Computed values

CCSD(T)//ωB97X-D3(BJ) run on the gas-phase dissociative ionization e⁻ + GaH2 → GaH + H⁺ + 2 e⁻ (remark: not checked against measurements) finished: thermochemical threshold at 0 K = 15.23 eV
B2GP-PLYP-D3(BJ)//ωB97X-D3(BJ) run on the gas-phase dissociative ionization e⁻ + SiI(OMe) → Si(OMe) + I⁺ + 2 e⁻ (remark: not checked against measurements) finished: thermochemical threshold at 0 K = 13.41 eV
ωB97M-V//ωB97X-D3(BJ) run on gas-phase ion-pair formation e⁻ + SnMe3(CF3) → SnMe3⁺ + CF3⁻ + e⁻ (remark: not checked against measurements) finished: thermochemical threshold at 0 K = 7.59 eV
ωB97M-V//ωB97X-D3(BJ) run on gas-phase dissociative ionization e⁻ + dmamp → (CH3)2NCH2C(O)CH3⁺ + CH3 + 2 e⁻, parent molecule: 1-dimethylamino-2-methyl-2-propoxyl radical (remark: not checked against measurements) finished: thermochemical threshold at 0 K = 7.81 eV
B2GP-PLYP-D3(BJ)//ωB97X-D3(BJ) run on the gas-phase ion-pair formation e⁻ + VH2 → VH⁺ + H⁻ + e⁻ (remark: not checked against measurements) finished: thermochemical threshold at 0 K = 8.82 eV
r2SCAN-D4//ωB97X-D3(BJ) run on Br⁻ production by DEA to gas-phase BBrI with BI as the neutral fragment (remark: not checked against measurements) finished: thermochemical threshold at 0 K = 0.04 eV
ωB97M-V//ωB97X-D3(BJ) run on gas-phase dissociative attachment (e + In(SiH₃)₃ → SiH₃⁻ + In(SiH₃)₂) (remark: not checked against measurements) finished: thermochemical threshold at 0 K = 1.19 eV
r2SCAN-D4//ωB97X-D3(BJ) run on gas-phase electron-impact dissociative ionization PO(OH) + e⁻ → O⁺ + P(OH) + 2e⁻ (remark: not checked against measurements) finished: thermochemical threshold at 0 K = 20.66 eV
CCSD(T)//ωB97X-D3(BJ) run on dissociative ionization of gas-phase InI₂ by electron impact to give InI⁺ + I + 2e⁻ (remark: not checked against measurements) finished: thermochemical threshold at 0 K = 9.67 eV
B2GP-PLYP-D3(BJ)//ωB97X-D3(BJ) run on dissociative ionization of gaseous GeO by electron impact to form Ge⁺ + O + 2 e⁻ (remark: not checked against measurements) finished: thermochemical threshold at 0 K = 14.51 eV
B2GP-PLYP-D3(BJ)//ωB97X-D3(BJ) run on Cl⁻ production by DEA to gas-phase Y(SiH₃)Cl₂ with Y(SiH₃)Cl as the neutral fragment (remark: not checked against measurements) finished: thermochemical threshold at 0 K = 1.79 eV
PBE0-D3(BJ)//ωB97X-D3(BJ) run on the gas-phase dissociative ionization e⁻ + SiH2(NsBu2) → SiH2⁺ + NsBu2 + 2 e⁻ (remark: not checked against measurements) finished: thermochemical threshold at 0 K = 11.91 eV
B2GP-PLYP-D3(BJ)//ωB97X-D3(BJ) run on e + B(OH) → B+ + OH- + e (ion-pair production, gas phase) (remark: not checked against measurements) finished: thermochemical threshold at 0 K = 13.40 eV
PBE0-D3(BJ)//ωB97X-D3(BJ) run on gas-phase dissociative electron attachment e⁻ + CH2=CMeCOOMe → CH3OCO⁻ + CH3CCH2, parent molecule: methyl methacrylate (remark: not checked against measurements) finished: thermochemical threshold at 0 K = 3.11 eV
r2SCAN-D4//ωB97X-D3(BJ) run on the gas-phase dissociative electron attachment e⁻ + InFCl2 → InCl2⁻ + F (remark: not checked against measurements) finished: thermochemical threshold at 0 K = 1.21 eV
r2SCAN-D4//ωB97X-D3(BJ) run on the gas-phase dissociative electron attachment e⁻ + MgBr2 → MgBr⁻ + Br (remark: not checked against measurements) finished: thermochemical threshold at 0 K = 2.62 eV
ωB97M-V//ωB97X-D3(BJ) run on dissociation of gas-phase WOF₄(AsH₃) on electron capture into neutral O and a loose fragment complex of overall formula WF₄(AsH₃)⁻ (remark: not checked against measurements; far from the other functionals) finished: thermochemical threshold at 0 K = 5.02 eV
ωB97M-V//ωB97X-D3(BJ) run on dissociative electron capture by gaseous RuF₃Cl to give RuF₃⁻ and atomic chlorine (remark: not checked against measurements; a ground state's spin is unsure) finished: thermochemical threshold at 0 K = -0.78 eV
r2SCAN-D4//ωB97X-D3(BJ) run on the gas-phase ion-pair formation e⁻ + HfCl3(StBu) → HfCl3⁻ + StBu⁺ (rearranged) + e⁻ (remark: not checked against measurements) finished: thermochemical threshold at 0 K = 9.04 eV
ωB97M-V//ωB97X-D3(BJ) run on dissociative ionization of gas-phase SiClBr₂I by electron impact to give SiBr₂I⁺ + Cl + 2e⁻ (remark: not checked against measurements) finished: thermochemical threshold at 0 K = 11.91 eV
PBE0-D3(BJ)//ωB97X-D3(BJ) run on gas-phase ion-pair formation e⁻ + AlMe2(OSiH3) → AlMe2⁺ + SiH3O⁻ + e⁻ (remark: not checked against measurements) finished: thermochemical threshold at 0 K = 8.77 eV
r2SCAN-D4//ωB97X-D3(BJ) run on gas-phase ion-pair formation e⁻ + AlH2(NEtMe) → AlH(NEtMe)⁺ + H⁻ + e⁻ (remark: not checked against measurements) finished: thermochemical threshold at 0 K = 9.10 eV
CCSD(T)//ωB97X-D3(BJ) run on gas-phase dissociative ionization e⁻ + Mo(MeCp) → Mo + MeCp⁺ + 2 e⁻ (remark: not checked against measurements; a ground state's spin is unsure) finished: thermochemical threshold at 0 K = 10.36 eV
CCSD(T)//ωB97X-D3(BJ) run on W(CO)₂⁻ + PH₃ channel of dissociative attachment to W(CO)₂(PH₃) in the gas phase (remark: not checked against measurements; some of this molecule's thresholds have a large triples correction) finished: thermochemical threshold at 0 K = 0.29 eV